DFT results

r2SCAN run on TiNb2Ru4Al in R-3m, aluminum-site lead, 1 out of 4 finished: substitution energy = 3.29 eV
HSE06 run on Fe2B (diiron boride) in I4/mcm, (100) surface, d_slab = 10.0 Å finished: density of states within about 0.2 eV of the Fermi energy = 0.238 states/eV per atom, spin polarization near the Fermi level = -9.15 %, largest on-site spin moment = 2.954 μ_B
MACE-MPA-0 (machine-learned potential) run on Nb6TaMo4Ti in Immm finished: formation energy from the elements = -0.07 eV atom⁻¹
r2SCAN run on Ni3Sn-type UPt3 finished: net magnetization = 0.47 Bohr magnetons per atom
HSE06 run on NaBa4B3N6 in Im-3m, nitrogen-site oxygen, 1 out of 12 finished: theoretical maximum bandgap in the neighbourhood of the Fermi energy = 2.760 eV, theoretical energy gap between occupied and unoccupied states = 0.000 eV
MACE-MPA-0 (machine-learned potential) run on TiVRh2 in P4/mmm finished: TiRh–VRh mixing energy (P4/mmm endmembers as reference) = 25.23 meV/atom
B3LYP run on MgHgZn2Se4 in I-42m finished: theoretical maximum bandgap in the neighbourhood of the Fermi energy = 2.239 eV, theoretical energy gap between occupied and unoccupied states = 2.239 eV
HSE12s run on C49 titanium disilicide(110) in Cmcm, d_slab = 17.0 Å (remark: doubtful: it includes the strain energy of another functional's geometry) finished: surface energy σ = 2.05 J m-2
PBEsol run on YZrCoNiAl in Pmm2 finished: density of states within about 0.4 eV of the Fermi energy = 0.940 states/eV per atom
HISS run on NbW4Mo2(100) in Fmm2, d_slab = 7.9 Å finished: density of states within about 0.2 eV of the Fermi energy = 0.594 states/eV per atom
HSE06 run on Cs2NaBiCl6 (cesium sodium bismuth chloride) in Fm-3m, chlorine-site oxygen, 1 out of 18 finished: a-axis length = 10.87 Å, average distance from the impurity site to the 2 nearest atoms = 2.148 Å, relative change in volume per atom = -2.687 %
PBEsol run on Sr2Pd4P3 in I-4m2 finished: density of states within about 0.2 eV of the Fermi energy = 0.507 states/eV per atom, Hill shear modulus = 43.53 GPa, VRH Young's modulus = 115.6 GPa, C11 = 168.2 GPa, C12 = 84.76 GPa, C13 = 76.20 GPa